Calculated properties

rev-vdW-DF2 predicts that WCl₆* on W(110) (remark: some starts fell apart, so it may be short-lived) has a change in zero-point energy upon adsorption of 0 eV, a net adsorbate charge (Bader partitioning of the electron density) of -1.23 e, a ΔΦ upon adsorption (1 adsorbate per 1.14 nm²) of 0.44 eV and a highest-frequency harmonic mode of the adsorbate of 373 cm-1.
DD-PBE0 on r²SCAN geometries predicts that gallium interstitial in amorphous AlN (q = +3, midgap Fermi level, mean over the most stable site in each supercell) (remark: not checked against measurements; a learned potential made the glass) has a solution energy with a gas-phase Ga atom as reference of -1.09 eV.
PW6B95-D3(BJ)//ωB97X-D3(BJ) predicts that the gas-phase formation of SnCl₃I and HCl from SnCl₄ and HI by protonolysis (remark: the same calculation in ωB97M-V missed its lab check on activation energies) has a ΔH‡ (298 K, singlet path, vs. separated reactants) of 65.3 kJ mol⁻¹.
r²SCAN gives an oxygen–oxygen defect pair (Oᵢ–Oᵢ) in monoclinic HfO₂ (charge +2, C1 symmetry, atom: the defect's O with the longer distance to its nearest O, with 1 O and 3 Hf as neighbours) an Einstein wavenumber ν̃_E in the stiffest direction with the remaining atoms held fixed of 659 cm-1, a second-highest vibrational wavenumber from the single-atom partial Hessian (all other atoms frozen) of 423 cm-1 and an Einstein wavenumber along the softest principal axis (all other atoms fixed) of 255 cm-1.
HSE06 (partly with r²SCAN force constants) + T-matrix and Boltzmann transport predicts that a lanthanum-for-aluminum substitution (La_Al) in 2H-AlN (direction-averaged, at a neutral defect density of 1e20 cm^-3) (remark: the same calculation in r2SCAN missed its lab check; from a small supercell, whose images affect the defect strongly) has a suppression of the phonon thermal conductivity at 300 K of 69 % and a defect contribution to the thermal resistivity at 300 K of 6.4 m K/kW.
rev-vdW-DF2 predicts that the surface reaction RuCl₂(CO)₃(ads) + AlH₃(ads) → RuCl(CO)₃(ads) + AlH₃Cl(ads) on Al-terminated RuAl(100) (remark: this method missed its lab check; no saddle, as the path falls straight to the products) has an E_max(proposed path) − ΣE(separately adsorbed reactants) of 0.21 eV.
r²SCAN-D4//ωB97X-D3(BJ) gives the gas-phase electron-impact dissociative ionization WFCl₄ + e⁻ → Cl⁺ + WFCl₃ + 2e⁻ (remark: not checked against measurements) a thermochemical threshold at 0 K of 16.30 eV.
DD-RSH-CAM gives an iodine-for-carbon substitution (I_C) in beta-SiC an E_ZPL (hole capture, initial charge +2) of 1.45 eV, a d_FC (hole capture, initial charge state +2) of 0.13 eV, a mean energy of the phonons coupled to hole capture by a centre of charge +2 of 76 meV, a Huang–Rhys factor S (lower bound, hole capture, q = +2) of 1.7, a ΔE_b (classical, nonradiative hole capture, q = +2) of 3.38 eV and an emission maximum assuming radiative hole capture by a center of charge +2 of 1.32 eV.
r²SCAN+rVV10//rev-vdW-DF2 predicts that SiH₃Br_ads → SiH₂Br_ads + H_ads on silicon-terminated tetragonal WSi₂(112) (remark: the same calculation in rev-vdW-DF2 missed its lab check) has a forward activation barrier from the adsorbed reactant of 0.40 eV and a transition-state level on the energy profile, with the gas-phase reactant as zero of -0.02 eV.
r²SCAN+rVV10 on rescaled rev-vdW-DF2 geometries gives Rh in place of one Mo atom 5.0 Å below the Si-terminated tetragonal MoSi2(112) surface (remark: the same calculation in rev-vdW-DF2 missed its lab check on pure metals) an E_f(Rh_Mo) with respect to solid Rh and Mo of 0.61 eV.
GGA-PBEsol gives La-substituted wurtzite GaN (8.33% cation-site substitution) ((0001) epitaxial film, 0% biaxial strain, alloy modeled by one Ga₄₄La₄N₄₈ SQS) (remark: not checked against measurements) an electromechanical coupling coefficient k_t² of 2.3 %.
CCSD(T)//ωB97X-D3(BJ) predicts that the gas-phase dissociative ionization e⁻ + InMe2Et → InMeEt⁺ + CH3 + 2 e⁻ (remark: not checked against measurements) has a thermochemical threshold at 0 K of 8.47 eV.